Simulation summary

PBE gives InGa2Al5N8 (space group P-42m, tetragonal) ((001)-plane biaxial strain: -1.5%) an electron effective mass of 0.24 m_e.
r2SCAN predicts that ordered W0.5Mo0.5C (space group Pmm2, orthorhombic) (+0.8% [010] uniaxial strain) has a N(E) within ~0.2 eV of EF of 0.173 states/eV per atom, a mean Fermi velocity ⟨vF⟩ of 4.947 10⁵ m/s, a ΔE vs. the undeformed cell of 1.175 meV/atom and a uniaxial tensile stress (negative in compression) of 4.608 GPa.
PBE gives cubic ZrO2 an orientationally averaged effective hole mass (harmonic average) of 0.708 m_e, a Voigt–Reuss–Hill shear modulus of 116.3 GPa, a polycrystalline Young's modulus (Hill) of 300.2 GPa, an elastic modulus C11 of 529.9 GPa and an elastic modulus C12 of 92.82 GPa. When it is measured, the Young's modulus is 200 GPa (cubic, ceramic, 293 K), the C11 is 410 GPa (cubic, single crystal, Y2O3-stabilised, 4-20 wt% Y2O3) and the C12 is 110 GPa (cubic, single crystal). When ZrO2 (phase not stated) is measured, the shear modulus is 95 GPa (ceramic, 298 K, dense, CaO-stabilised).
LDA gives MoSiC2 (space group P-4m2, tetragonal) a min. optical phonon freq. at Γ (imag. as negative) of 195.6 cm⁻¹.